- hydroxylated monoclinic HfO2(-111) (2.3 terminal OH and 2.3 bridging OH per nm²) with adsorbed PCl3, associative (non-dissociative) adsorption at 0.76 nm⁻²: HSE06-D3//r2SCAN+rVV10 (remark: not checked against measurements; at best metastable, as a reacted form is lower in r2SCAN+rVV10) adsorption energy, negative when adsorption is favourable -0.99 eV
- Rh(acac)3 adsorbed on Rh(111) precovered with 3.8 CO per nm², 1.57 nm² cell, acac: acetylacetonate: rev-vdW-DF2 (remark: this method missed its lab check on clean surfaces) surface binding energy of the adsorbate, Eb (negative if bound) -2.97 eV, change in adsorption energy relative to the clean surface (positive = weaker binding) -0.53 eV
- SiCl3OC(CH3)(CHC(CH3)(O)) adsorbed on the Si termination of PtSi(011) (unit cell with b < a < c): RPBE//rev-vdW-DF2 (remark: the same calculation in rev-vdW-DF2 missed its lab check; a lower, chelated state may have been missed) surface binding energy of the adsorbate, Eb (negative if bound) -1.11 eV, formation energy referenced to gas-phase CH4, H2O, SiH4, HCl and H2 2.94 eV
- SiH4 adsorbed on Si-terminated CoSi2(111) with 16.1 × 10¹⁴ atoms/cm² of predeposited Si, lateral cell area: 1.12 nm²: r2SCAN+rVV10//rev-vdW-DF2 (remark: the same calculation in rev-vdW-DF2 missed its lab check on clean surfaces) surface binding energy of the adsorbate, Eb (negative if bound) -0.20 eV, change in adsorption energy relative to the clean surface (positive = weaker binding) 0.01 eV
- (3-aminopropyl)triethoxysilane adsorbed on amorphous SiO2 with 4.1 OH per nm², associative (non-dissociative) adsorption at 0.69 nm⁻²: HSE06-D3//r2SCAN+rVV10 (remark: the same calculation in r2SCAN+rVV10 missed its lab check; one small patch, and a learned potential made the glass; the surface is metastable, as it has a lower form) adsorption energy, negative when adsorption is favourable -1.87 eV
- atomic I adsorbed on Al-terminated θ-CuAl2(001) precovered with 13.7 O per nm², lateral cell area: 1.46 nm²: optB88-vdW//rev-vdW-DF2 (remark: the same calculation in rev-vdW-DF2 missed its lab check on clean surfaces; the surface itself rearranges; the layer rearranges into a lower form than its reference; the layer has a lower arrangement that the search missed; may include a further rebuilding of the surface) surface binding energy of the adsorbate, Eb (negative if bound) -3.43 eV, change in adsorption energy relative to the clean surface (positive = weaker binding) -0.61 eV
- H2S adsorbed on Ge(111), with one H on each top Ge atom, coverage 0.80 per nm², intact: RPBE-D3//r2SCAN+rVV10 (remark: not checked against measurements) adsorption energy, negative when adsorption is favourable -0.15 eV
- HF on 4H-SiC(000-1) terminated by one H atom per surface C atom, associative (non-dissociative) adsorption at 1.02 nm⁻²: r2SCAN+rVV10 (remark: not checked against measurements) adsorption energy, negative when adsorption is favourable -0.20 eV
- atomic Br adsorbed on β-Si3N4(0001) with 6.0 NH2 and 6.0 NH per nm², coverage 0.67 per nm²: rev-vdW-DF2//r2SCAN+rVV10 (remark: not checked against measurements; a self-trapped state could be lower; the gap nearly closes, so it's sensitive to the cell and method) adsorption energy, negative when adsorption is favourable -1.12 eV, binding energy relative to ½ Br2 (negative = more stable than ½ Br2) 0.12 eV
- Hf(NEtMe)4 adsorbed on TiN(111), with a full layer of O in the places of the next N, coverage 0.68 per nm², intact: vdW-DF2 (remark: not checked against measurements; an idealized termination; a bond of the surface opens) adsorption energy, negative when adsorption is favourable -2.35 eV
- HI adsorbed on Mo(110): rev-vdW-DF2 (remark: this method missed its lab check; some starts fell apart, so it may be short-lived) surface binding energy of the adsorbate, Eb (negative if bound) -0.91 eV
- AlEt3 adsorbed on bare anatase TiO2(101), associative (non-dissociative) adsorption at 0.86 nm⁻²: r2SCAN+rVV10 (remark: not checked against measurements; counts from the monomer, though the vapour can be largely dimers; at best metastable, as a reacted form is lower in r2SCAN+rVV10) adsorption energy, negative when adsorption is favourable -2.02 eV
- SiBr3N(CH3)2 adsorbed on Si-terminated hexagonal MoSi2(10-11): rev-vdW-DF2 (remark: this method missed its lab check) surface binding energy of the adsorbate, Eb (negative if bound) -0.73 eV, formation energy referenced to gas-phase CH4, NH3, SiH4, HBr and H2 -1.68 eV
- AlMe3 adsorbed on bare InP(110), coverage 0.68 per nm², intact: RPA@PBEsol//r2SCAN+rVV10 (remark: not checked against measurements; counts from the monomer, though the vapour can be largely dimers) adsorption energy, negative when adsorption is favourable -1.10 eV
- SiBr3N(CH3)2 adsorbed on Si-terminated C49-TiSi2(021) (axes a < c < b): rev-vdW-DF2 (remark: this method missed its lab check) surface binding energy of the adsorbate, Eb (negative if bound) -0.75 eV, formation energy referenced to gas-phase CH4, NH3, SiH4, HBr and H2 -1.70 eV
- SiMe3(NHSiMe3) adsorbed on Si(100)-(2×1), with one OH and one H on each dimer, and every OH on the same side of the row, associative (non-dissociative) adsorption at 0.85 nm⁻²: r2SCAN+rVV10 in VASP (remark: not checked against measurements) adsorption energy, negative when adsorption is favourable -0.89 eV
- SiH3N(C(CH3)(NCH3))(CH3) adsorbate on Co–Si-terminated CoSi(100): rev-vdW-DF2 (remark: this method missed its lab check; some starts fell apart, so it may be short-lived) surface binding energy of the adsorbate, Eb (negative if bound) -2.73 eV, formation energy (gas-phase reference states: CH4, NH3, SiH4, H2) 1.54 eV
- IrF4 adsorbed on Al/Ir-terminated IrAl(110): optB88-vdW//rev-vdW-DF2 (remark: the same calculation in rev-vdW-DF2 missed its lab check) surface binding energy of the adsorbate, Eb (negative if bound) -5.32 eV, energy of formation from Ir(s), HF(g) and H2(g) -0.87 eV
- SbCl3 on unpassivated, bare Cu(111), associative (non-dissociative) adsorption at 1.14 nm⁻²: vdW-DF2 (remark: the same calculation in r2SCAN+rVV10 missed its lab check; at best metastable, as a reacted form is lower in r2SCAN+rVV10) adsorption energy, negative when adsorption is favourable -0.49 eV
- O2* on Ru(10-11): rev-vdW-DF2 (remark: this method missed its lab check; some starts fell apart, so it may be short-lived) surface binding energy of the adsorbate, Eb (negative if bound) -2.42 eV, formation energy referenced to gas-phase H2O and H2 2.43 eV
- AlMe3 adsorbed on bare cubic TaN(100), distorted, associative (non-dissociative) adsorption at 0.65 nm⁻²: vdW-DF2 (remark: the same calculation in r2SCAN+rVV10 missed its lab check; the clean slab has a lower form in this method; the thin slab distorts; counts from the monomer, though the vapour can be largely dimers; the surface is metastable, as it has a lower form) adsorption energy, negative when adsorption is favourable -1.28 eV
- WCl5 on unpassivated, bare Ir(111), associative (non-dissociative) adsorption at 0.98 nm⁻²: rev-vdW-DF2 (remark: the same calculation in r2SCAN+rVV10 missed its lab check) adsorption energy, negative when adsorption is favourable -3.37 eV
- HfCp(NMe2)3 adsorbed on amorphous Si2N2O with 1.7 NH2, 3.4 OH and 3.4 NH per nm², associative (non-dissociative) adsorption at 0.85 nm⁻²: r2SCAN+rVV10 (remark: not checked against measurements; one small patch, and a learned potential made the glass; the surface is metastable, as it has a lower form) adsorption energy, negative when adsorption is favourable -0.98 eV
- SiH3N(CH3)2 adsorbed on Ni-terminated δ-Ni2Si(100) (axes b < a < c) precovered with 1.3 iPr-amd per nm², 1.57 nm² cell, iPr-amd: N,N'-diisopropylacetamidinate: rev-vdW-DF2 (remark: this method missed its lab check on clean surfaces; the surface itself rearranges; the layer rearranges into a higher form than its reference, and a lower one may exist) surface binding energy of the adsorbate, Eb (negative if bound) -1.68 eV